Computed values

Crystal & Case & Method & Remark & Result \\
\hline
amorphous InGaZnO4 of low density (5.53 g/cm³) & O atom (neighbours Zn at 1.89 Å (which has 4 O), In at 2.06 Å (6 O), In at 2.11 Å (6 O)), defect-free, quenched sample 8, 1 eV broadening, energy scale calibrated to ZnO's measured peak & LAK with a full core hole on r²SCAN geometries & such values missed their lab check; a learned potential made the glass & leading-edge position of the O K-edge XAS at σ$_{abs}$ = 0.25 Mb 531.63 eV; absorption-weighted mean photon energy ⟨E⟩ at the O K edge from 528 to 548 eV 538.26 eV; O K-edge NEXAFS peak position (1st of 2) 534.0 eV; absorption peak position E$_{peak}$ at the O K edge (peak 2 of 2) 538.0 eV \\
amorphous In-Ga-Zn oxide (In:Ga:Zn = 1:4:1) & O atom (neighbours Ga at 1.88 Å (which has 4 O), Zn at 2.03 Å (4 O), Zn at 2.03 Å (4 O), In at 2.14 Å (6 O)), defect-free, quenched sample 1, 1 eV broadening, energy scale calibrated to ZnO's measured peak & r²SCAN with a full core hole & such values missed their lab check; a learned potential made the glass & leading-edge position of the O K-edge XAS at σ$_{abs}$ = 0.25 Mb 532.57 eV; absorption-weighted mean photon energy ⟨E⟩ at the O K edge from 528 to 548 eV 538.90 eV; O K-edge NEXAFS peak position (1st of 2) 534.1 eV; absorption peak position E$_{peak}$ at the O K edge (peak 2 of 2) 536.8 eV \\
amorphous GaZnO_x (Ga/Zn = 1/5) & O atom (neighbours Zn at 1.88 Å (which has 3 O), Ga at 1.94 Å (4 O), Zn at 2.13 Å (5 O), Zn at 2.15 Å (4 O); 2.12 Å from the defect) at an O vacancy (charge +2; the missing O was bonded to 4 Zn; nearest metals Zn at 1.9 Å, Zn at 2.0 Å, Zn at 2.3 Å, Zn at 2.4 Å and Ga at 2.9 Å), 1 eV smearing, energy calibration from the experimental ZnO peak position & r²SCAN with a full core hole & such values missed their lab check; a learned potential made the glass & leading-edge position of the O K-edge XAS at σ$_{abs}$ = 0.25 Mb 532.13 eV; absorption-weighted mean photon energy ⟨E⟩ at the O K edge from 528 to 548 eV 538.44 eV; O K-edge NEXAFS peak position (1st of 2) 535.7 eV; absorption peak position E$_{peak}$ at the O K edge (peak 2 of 2) 542.2 eV \\
amorphous InGaO_x (In/Ga = 1/5) & O atom (neighbours Ga at 1.87 Å (which has 5 O), Ga at 1.95 Å (6 O), Ga at 2.06 Å (6 O), Ga at 2.09 Å (5 O)), pristine, quenched model 2, 1 eV broadening, energies calibrated against the measured ZnO peak & r²SCAN with half a core hole & such values missed their lab check; a learned potential made the glass & leading-edge position of the O K-edge XAS at σ$_{abs}$ = 0.25 Mb 533.18 eV; absorption-weighted mean photon energy ⟨E⟩ at the O K edge from 528 to 548 eV 539.68 eV; O K-edge NEXAFS peak position (1st of 3) 535.6 eV; absorption peak position E$_{peak}$ at the O K edge (peak 2 of 3) 538.0 eV; photon energy at the 3rd of 3 O K-edge absorption maxima 541.5 eV \\
amorphous Ga-Zn oxide (Ga:Zn = 2:1) & O atom (neighbours Ga at 1.87 Å (which has 4 O), Ga at 1.88 Å (5 O), Zn at 1.96 Å (3 O)), defect-free, quenched sample 4, 1 eV broadening, energy scale calibrated to ZnO's measured peak & LAK with a full core hole on r²SCAN geometries & such values missed their lab check; a learned potential made the glass & leading-edge position of the O K-edge XAS at σ$_{abs}$ = 0.25 Mb 532.65 eV; absorption-weighted mean photon energy ⟨E⟩ at the O K edge from 528 to 548 eV 538.55 eV; O K-edge NEXAFS peak position (1st of 3) 534.2 eV; absorption peak position E$_{peak}$ at the O K edge (peak 2 of 3) 538.0 eV; photon energy at the 3rd of 3 O K-edge absorption maxima 544.3 eV \\